DFT-HSE06 gives V_O defect in the interface region of a-HfO₂ on a-In₂O₃ (0.6 Å into the amorphous In2O3 from interface 1) (remark: one site in one model; one charge is only metastable; includes a wider rearrangement of the stack; a lower structure may be missing; this method missed its lab check) an E(+2/+1) − EV, with EV of amorphous In₂O₃ of 3.78 eV.